Computed values

compound	case	method	remark	¹⁷O quadrupole coupling C_Q (eQV_zz/h) [MHz]
amorphous InGaZnO4	O atom (bonded to 2 In and 1 Ga; 3.42 Å from the defect) at an O vacancy holding two H (charge +2; as one H on metal and a hydroxyl; the missing O was bonded to 1 In and 2 Ga; nearest metals Ga at 1.9 Å, Ga at 2.1 Å, In at 2.3 Å, Zn at 2.9 Å and Zn at 3.1 Å)	HSE06 on r²SCAN geometries	such values missed their lab check; a learned potential made the glass; includes a lasting rearrangement of the glass	4.62